Within DFT-PBEsol, orthorhombic CuO3Sr2 in Immm is found to have a lowest optical phonon frequency at Γ (imaginary shown as negative) of 119.4 cm-1.
cubic CuHfRh2 in Fm-3m was studied in DFT-HSE06, where its cell volume per atom equals 15 Å^3/atom.
cubic H6RuSr2 in Fm-3m was studied in DFT-HSE06, where its calculated E_g (direct) equals 3.658 eV.
Within r2SCAN+D3(BJ), orthorhombic Cd3STe2 in Cmc2_1 (remark: doubtful: it includes the strain energy of another functional's geometry) is found to have an enthalpy of formation of -0.6 eV atom⁻¹.
Within PBEsol+U, MgCd2ZnSe4 in Cm is found to have a cell volume per atom of 26 Å^3/atom.
Within HSE12s, hexagonal AlB4Mo in P6/mmm is found to have a cell volume per atom of 8 Å^3/atom.
tetragonal GeMgRb2Te4 in I-42m (-0.8% equibiaxial strain in (100)) was studied in DFT-PBEsol, where its calculated E_g (direct) equals 0.809 eV.
Within DFT-HSE06, rhombohedral Au2BaSn in R-3m is found to have an enthalpy of formation of -0.6 eV atom⁻¹.
Within SCAN+rVV10, tetragonal GaInLi2Te4 in I-4 is found to have a cell volume per atom of 31 Å^3/atom.
Sc2Te in I4/mmm was studied in r2SCAN+SOC, where its calculated band gap equals 0.0 eV.
rhombohedral Sc2Te3 in R-3c was studied in PET-MAD-S 1.6 (machine-learned potential), where its elastic stiffness constant C44 equals 30.76 GPa, its polycrystalline Poisson's ratio ν (Hill average) equals 0.285, its longitudinal sound velocity v_l (polycrystalline) equals 4.052 km s⁻¹, its polycrystalline shear wave velocity equals 2.222 km s⁻¹ and its elastic-constant Debye temperature T_D equals 235.6 K.
Ge2IBr3 in P-3m1 was studied in r2SCAN+rVV10, where its maximum zone-centre vibrational frequency of the computational cell equals 191.5 cm-1 and its E_mix (ref. GeI2 and GeBr2, both P-3m1) equals 5.444 meV per atom.